Simulation summary

ordered SnSTe0.75Se0.25 (space group No. 6)
functional: HSE06+D3(BJ)
density of states within about 0.4 eV of the Fermi energy: 0.078 states/eV per atom

TaFePt14 (space group P4/mmm), neutral N interstitial, 32-atom cell
functional: DFT (r2SCAN)
density of states within about 0.4 eV of the Fermi energy: 0.884 states/eV per atom
spin polarization around the Fermi energy: -3.56 %
net spin magnetic moment per cell: 10.24 μB
maximum site-projected spin moment: 3.593 μB